Calculated properties

Crystal	System	Method	Quadrupole coupling eQVzz/h of ²⁷Al [MHz]	Net spin on the atom (in its Voronoi cell) [electrons]
α-Al2O3	C_Al–V_Al complex, charge -1, spin 1/2, about C1 symmetry, nucleus: Al with 6 O at 1.84 to 1.98 Å, 1.87 Å from the atom with the most spin	DD-PBE0 on HSE06 geometries	-2.10	-0.005